Within r2SCAN+rVV10, a substitutionally disordered alloy of Sb1.75Bi0.25Se3 (Pnma) is found to have an average nearest-neighbor distance d(Sb–Se) of 2.78 Å and an average nearest-neighbor distance d(Bi–Se) of 2.87 Å.
An antimony substitutional on selenium (Sb_Se) in monoclinic Hg2P2Se6 (C2/c) (8f (0.13, 0.2, 0.61), growth conditions giving the lowest defect formation energy) was studied in r2SCAN+rVV10 with HSE06 band edges (remark: further charges may be stable), where its formation energy (EF = Eg/2) equals 1.30 eV.
Within r2SCAN with HSE06 band edges, an aluminum substitutional on silicon (Al_Si) in zinc silicate-III (defect formation energy minimized over growth conditions) (remark: further charges may be stable) is found to have a formation energy (EF = Eg/2) of 1.65 eV.
Within r2SCAN with HSE06 band edges, a vacancy on the tantalum sublattice (V_Ta) in tetragonal aluminum tantalate (I4_1md) (defect formation energy minimized over growth conditions) (remark: further charges may be stable) is found to have a formation energy E_f of the defect with charge -3 for a Fermi level at the top of the valence band of 12.52 eV, a formation energy E_f of the defect with charge -4 for a Fermi level at the top of the valence band of 14.81 eV and a formation energy E_f of the defect with charge -5 for a Fermi level at the top of the valence band of 17.39 eV.
Within DFT-r2SCAN, a fluorine–vacancy defect pair (F_O–V_Y) in cubic yttria (Ia-3) is found to have an E(d = 4.19 Å) − E(nearest pair) for q = -2 (lowest found) of 0.78 eV, an E(d = 4.33 Å) − E(nearest pair) for q = -2 (lowest found) of 0.61 eV and an E(d = 4.72 Å) − E(nearest pair) for q = -2 (lowest found) of 0.62 eV.
A fluorine substitutional on oxygen (F_O) in rhombohedral Ba2Mg(BO3)2 (R-3m) was studied in r2SCAN with HSE06 band edges, where its (+/-) defect level above the top of the valence band equals 4.15 eV and its (+/-) defect level below the bottom of the conduction band equals 2.46 eV.
Within r2SCAN with HSE06 band edges, a potassium-on-lithium antisite (K_Li) in cubic K2LiGaF6 (Fm-3m) (defect formation energy minimized over growth conditions) (remark: further charges may be stable) is found to have a formation energy E_f of the defect with charge +1 for a Fermi level at the top of the valence band of -0.10 eV and a formation energy E_f of the defect with charge 0 for a Fermi level at the top of the valence band of 2.05 eV.
Within DFT-r2SCAN, a substitutionally disordered alloy of Lu0.875Bi0.125VO4 (I4_1/amd) is found to have a heat of formation of -3.1 eV/atom.
A (10-10)-oriented surface of hexagonal SrInAsO (P6_3mc) (a half-occupied layer of In2O2 termination above SrAs, from the bulk band edges) was studied in DFT-r2SCAN, where its ionization potential (IP) equals 4.1 eV.
The (001) surface of PrHo3S6 (P21/m) (ending in S over HoS) was studied in DFT-r2SCAN, where its specific surface energy equals 1.0 J/m^2.
orthorhombic Ca5Ga2As6 (Pbam) was studied in DFT-r2SCAN, where its NN Ga–As separation equals 2.47 Å, its minimum As–As interatomic distance equals 2.49 Å and its NN Ca–As separation equals 2.98 Å.
Pb on Tl's site in TlBiS2 (R-3m) (in the growth that favours it most) was studied in r2SCAN+rVV10 with HSE06 band edges, where its formation energy E_f of the defect with charge +1 for a Fermi level at the top of the valence band equals -0.40 eV and its formation energy E_f of the defect with charge 0 for a Fermi level at the top of the valence band equals 0.43 eV.
Within PBE0, a beryllium–beryllium defect pair (Be_B–Be_B) in h-boron nitride (P6_3/mmc) is found to have a binding energy of the complex (positive = bound) for Be_B× + Be_B× ⇌ (Be_B-Be_B)× of 0.64 eV, a binding energy of the complex (positive = bound) for Be_B′ + Be_B× ⇌ (Be_B-Be_B)′ of 0.39 eV and a binding energy of the complex (positive = bound) for Be_B′ + Be_B′ ⇌ (Be_B-Be_B)′′ of -1.21 eV.
Within DFT-r2SCAN, a (001)-oriented surface of orthorhombic WMoNiB2 (Imm2) (NiB2 termination above W) is found to have a work function of 5.2 eV.
Within r2SCAN+rVV10 with HSE06 band edges, a tin self-interstitial (Sn_i) in orthorhombic tin monoxide (Pmn2_1) (remark: further charges may be stable) is found to have a (2+/+) defect level above the top of the valence band of 1.07 eV and a (2+/+) defect level below the bottom of the conduction band of 1.01 eV.
Within r2SCAN with HSE06 band edges, P on S's site in RbBS3 (P21/c) (site 4e at 0.43 0.68 0.67) is found to have a full width at half maximum of the emission band at 300 K for electron capture at charge 0 of 0.62 eV.